{"compound": "TiHfCaBaO6", "space_group": "I-4", "system": "under 10 GPa pressure", "method": "GLLB-SC", "remark": "doubtful", "conduction-band effective mass [m₀]": 1.41}
{"compound": "WMoS4", "space_group": "C2/m", "method": "r2SCAN+rVV10", "remark": "doubtful", "conduction-band effective mass [m₀]": 0.56}
{"compound": "NbYO4", "space_group": "P-42_1m", "method": "PW91", "conduction-band effective mass [m₀]": 1.36}
{"compound": "Pb5Se2Te3", "space_group": "C2/m", "system": "+1% biaxial strain parallel to (001), zero out-of-plane strain", "method": "PBEsol", "remark": "doubtful", "conduction-band effective mass [m₀]": 0.13}
{"compound": "Zr2SrBaO6", "space_group": "Pmm2", "method": "vdW-DF-cx", "remark": "doubtful", "conduction-band effective mass [m₀]": 0.48}
{"compound": "Sn2MgSr2O7", "space_group": "P-42_1m", "method": "LAK", "conduction-band effective mass [m₀]": 0.41}
{"compound": "InScO3", "space_group": "Cm", "method": "PBE", "conduction-band effective mass [m₀]": 0.32}
{"compound": "GeC5", "space_group": "P3m1", "method": "PBEsol", "conduction-band effective mass [m₀]": 0.45}
{"compound": "W4SSe7", "space_group": "P3m1", "system": "+0.8% (0001) biaxial strain", "method": "rev-vdW-DF2", "conduction-band effective mass [m₀]": 0.48}
{"compound": "ZnSrF4", "space_group": "Cmc2_1", "method": "AM05", "conduction-band effective mass [m₀]": 0.52}
{"compound": "Zn2YLaCs2Te6", "space_group": "C2/m", "system": "+1% [001] uniaxial strain", "method": "PBE", "conduction-band effective mass [m₀]": 0.35}
{"compound": "TiSiN2O", "space_group": "Cc", "method": "vdW-DF-C09", "remark": "doubtful", "conduction-band effective mass [m₀]": 3.55}